According to HSE06+D3, ordered Hf$_{0.8}$Zr$_{0.2}$S$_{1.2}$Se$_{0.8}$ (space group #156) (at p = 2 GPa) has a conduction-band effective mass of 0.57 mₑ.
At the LAK level, BiNbO$_{4}$ (space group #36) (remark: doubtful: the result may have an error that comes from the set-up or the analysis) shows a conduction-band effective mass of 0.97 mₑ.
According to HSE06, wurtzite BP (under +2.25% shear between [1$\bar{1}$00] and [11$\bar{2}$0]) (remark: doubtful) has a conduction-band effective mass of 0.30 mₑ. In experiments on unstrained BP (zincblende, F-43m), the electron mass is 0.67 m_e (300 K).
According to r²SCAN, SnS$_{2}$ (space group #227) (at p = 2 GPa) has a conduction-band effective mass of 0.39 mₑ.